First-principles data

When Ga_In in ZB InAs is calculated with r²SCAN+rVV10 with HSE06 band edges (remark: this method missed its lab check), the single stable charge state of the dopant is 0.00 e. We ran DD-RSH-CAM on Ga_Al in B3 AlSb and found that its single stable charge state of the dopant is 0.00 e. We ran DD-RSH-CAM on Ar_i in CuAu-I Ga0.5Al0.5As (an ordered alloy) (remark: a lower state may be missing; this method missed its lab check) and found that its single stable charge state of the dopant is 0.00 e. We ran r²SCAN with HSE06 band edges on Y on Al's site in zinc-blende AlP (space group F-43m) (remark: a further charge may be stable) and found that its single stable charge state of the dopant is 0.00 e. When Mg_Ge in α-GeTe is calculated with HSE06 (remark: this method missed its lab check), the single stable charge state of the dopant is 0.00 e. We ran DD-RSH-CAM on O_i in trigonal Te (space group No. 152) (remark: a further charge may be stable; a lower state may be missing; this method missed its lab check) and found that its single stable charge state of the dopant is 0.00 e. We ran DD-RSH-CAM on P on N's site in wurtzite InN (space group P63mc) (remark: a further charge may be stable; this method missed its lab check) and found that its single stable charge state of the dopant is 0.00 e.